DFT results

r2SCAN meta-GGA run on a regular Ge-Ge bond with added H near the interface of nitrided GeO2 on Ge(001), 1.1 Å into the Ge from interface 2 (remark: one site in one model; the passivant doesn't stay bonded at the defect; this method missed its lab check) finished: d(N-H), q = +1 = 1.029 Å, harmonic wavenumber of the N-H stretching vibration for charge state +1 = 3317 cm-1, anharmonic nitrogen-hydrogen stretching wavenumber, charge +1 = 3152 cm-1, harmonic ω(N-D) at charge state +1 = 2424 cm-1, anharmonic N-D stretching frequency, charge state +1 = 2335 cm-1